Simulation summary

- orthorhombic CaPt2Al5 (No. 71): r2SCAN spectral reflectance R(λ) at 450 nm 56 %, spectral reflectance R(λ) at 550 nm 56 %, spectral reflectance R(λ) at 633 nm 56 %, spectral reflectance R(λ) at 650 nm 56 %
- orthorhombic PrPtSn (No. 62): r2SCAN spectral reflectance R(λ) at 450 nm 41 %, spectral reflectance R(λ) at 550 nm 41 %, spectral reflectance R(λ) at 633 nm 47 %, spectral reflectance R(λ) at 650 nm 49 %
- Zr4SbAs2P (P-6m2): r2SCAN spectral reflectance R(λ) at 450 nm 42 %, spectral reflectance R(λ) at 550 nm 48 %, spectral reflectance R(λ) at 633 nm 55 %, spectral reflectance R(λ) at 650 nm 56 %
- Sc8Ru2Ga (Imm2): r2SCAN spectral reflectance R(λ) at 450 nm 51 %, spectral reflectance R(λ) at 550 nm 52 %, spectral reflectance R(λ) at 633 nm 52 %, spectral reflectance R(λ) at 650 nm 52 %